First-principles data

Formula  Space group  Case  Theory  Result
Cu$_{2}$GaMn  No. 225  -  PBEsol  ρ$_{calc}$ 8.300 g cm⁻³; mean nearest-neighbour distance 2.538 Å; a-axis lattice constant 5.862 Å; avg. NN distance at the Cu site (8 neighbors) 2.538 Å
Al$_{3}$CuNi$_{2}$Y$_{3}$  No. 189  -  PBEsol+DMFT  highest long-lived on-site d-electron moment in the paramagnetic (PM) phase 0.045 μ_B; largest instantaneous d-electron local moment 1.011 μ_B; ratio of the quasiparticle effective mass to the band mass 1.073
BaLaMn$_{2}$S$_{5}$  No. 123  +1.5% biaxial strain in the (001) plane  HSE12s  theoretical VBM–CBM gap 0.00 eV
CSe$_{2}$  No. 60  -  HSE06+D3  ρ$_{calc}$ 2.747 g cm⁻³; mean nearest-neighbour distance 1.687 Å; a-axis lattice constant 6.311 Å; b-axis lattice constant 8.321 Å; unit-cell edge length c 7.826 Å; Se-site bond distance averaged over the first neighbor shell 1.687 Å
Al$_{3}$Ga$_{2}$P$_{8}$Sc$_{3}$  No. 35  +0.8% biaxial strain in the (001) plane  LDA  harmonic average of the effective mass of holes over crystal directions 1.547 m0
CoFeNiPt  No. 10  +2% biaxial strain in the (100) plane  EAM (force field)  strain energy 9.199 meV per atom; mean in-plane stress (negative in compression) 6.055 GPa
Sr$_{4}$Te$_{3}$  No. 166  -0.8% uniaxial strain along [1-100]  HSE06  mean atomic volume 41.1 Å³ per atom
H7 N1 S1 Si2  Cc, No. 9  +0.75% biaxial strain parallel to (001)  r²SCAN+rVV10  strain energy 0.134 meV per atom; mean in-plane stress (negative in compression) 0.199 GPa
Al$_{3}$MgRh$_{4}$  No. 65  -  PET-OMAD-S (machine-learned potential)  lowest zone-center optical phonon frequency (negative if imaginary) 137.8 cm^-1
Br$_{5}$Na$_{3}$Rb$_{2}$  No. 12  -1% uniaxial strain along [001]  PBEsol  harmonic average of the effective mass of holes over crystal directions 1.226 m0; strain energy 0.234 meV per atom; applied uniaxial stress (σ > 0 for tension) -0.195 GPa
HfSTaTe$_{3}$  No. 156  -  HSEsol  theoretical VBM–CBM gap 0.00 eV
Ir$_{3}$Pb$_{4}$  No. 166  on the lattice of Ir3Sn4  PBEsol  density of states N(E) averaged over approximately E$_{F}$ ± 0.2 eV 0.422 states/eV per atom